Simulation summary

formula  symmetry  case  method  result  measured
tetragonal BaTiO3  P4mm  -  DFT-LDA  calculated band gap 1.69 eV  band gap 3.05 eV (approximate value)
RbWN2F  P4/mmm  -  DFT (r2SCAN)  formation energy -0.89 eV/atom  -
HfWO5  Pm  under biaxial strain of +1.5% in the (100) plane  DFT (PBEsol)  lattice constant a 3.863 Å; lattice constant b 3.849 Å; lattice constant c 6.643 Å; density 7.553 g/cm³; mean distance to the nearest neighbour 1.903 Å; shortest distance from W to its first shell of neighbours 1.791 Å  -
In3B3P4As2  Cm  -  PET-OMAD-S (machine-learned potential)  shear modulus (Hill average) 42.93 GPa; Young's modulus (Hill average) 109.3 GPa  -
Mg3Cd5Te8  Amm2  Amm2 ordering, 38% unlike pairs  PET-MAD-S 1.6+D3(BJ) (machine-learned potential)  volume 33.9 Å³/atom  -
Pd6GeSi2  P-6  [0001] axis strained uniaxially by -2.25%  DFT (PBE)  volume 14.7 Å³/atom  -
SnCdSeTe  P4/nmm  -  DFT-LDA  shear modulus (Hill average) 28.39 GPa; Young's modulus (Hill average) 73.59 GPa; Poisson's ratio (Hill average) 0.296  -
In5NP3As  Cc  Cc ordering, 47% unlike pairs  PET-OMat-S (machine-learned potential)  shear modulus (Hill average) 31.06 GPa; Young's modulus (Hill average) 79.70 GPa; highest zone-centre vibration of the computed cell 464.7 cm⁻¹; energy relative to the Cm order -0.057 meV/atom  -